First-principles data

When amorphous Hf0.9Si0.1O2 on 4H-SiC is calculated with r²SCAN with hybrid band edges (remark: a learned potential made the glass), the hole barrier is 2.24 eV.
We ran r²SCAN with hybrid band edges on 4H-SiC covered by a-BYO$_3$ (remark: a learned potential made the glass) and found that its hole barrier is 2.61 eV.
We ran r²SCAN with HSE06 band edges on a MoZr gate on a-SiO$_2$ (remark: a learned potential made the glass; doubtful) and found that its hole barrier is 5.66 eV.
When 4H-SiC covered by a-Nb$_{0.8}$Zr$_{0.2}$O$_{2.4}$ is calculated with r²SCAN with hybrid band edges (remark: a learned potential made the glass), the hole barrier is 2.27 eV.
When a Ba$_3$Ni gate on a-HfO$_2$ is calculated with r²SCAN with HSE06 band edges (remark: a learned potential made the glass; doubtful), the hole barrier is 4.62 eV.
When 4H-SiC covered by a-Y$_{0.6}$Al$_{0.4}$O$_{1.29}$N$_{0.14}$ is calculated with r²SCAN with hybrid band edges (remark: a learned potential made the glass), the hole barrier is 1.49 eV.
When a WN gate on a-ZrO$_2$ is calculated with r²SCAN with HSE06 band edges (remark: a learned potential made the glass; doubtful), the hole barrier is 3.81 eV.
When 4H-SiC covered by a-La$_{0.7}$Al$_{0.3}$O$_{1.5}$ is calculated with r²SCAN with hybrid band edges (remark: a learned potential made the glass), the hole barrier is 1.96 eV.
We ran r²SCAN with HSE06 band edges on a Ni$_3$Mo gate on a-ZrO$_2$ (remark: a learned potential made the glass; doubtful) and found that its hole barrier is 3.53 eV.
We ran r²SCAN with HSE06 band edges on Ni3Cu on amorphous Al2O3 (remark: a learned potential made the glass; doubtful) and found that its hole barrier is 3.96 eV.
We ran r²SCAN with hybrid band edges on GaN covered by a-B$_{0.5}$Hf$_{0.5}$O$_{1.27}$N$_{0.32}$ (remark: a learned potential made the glass) and found that its hole barrier is 0.448 eV.
When an Os$_3$Hf gate on a-Al$_2$O$_3$ is calculated with r²SCAN with HSE06 band edges (remark: a learned potential made the glass; doubtful), the hole barrier is 4.36 eV.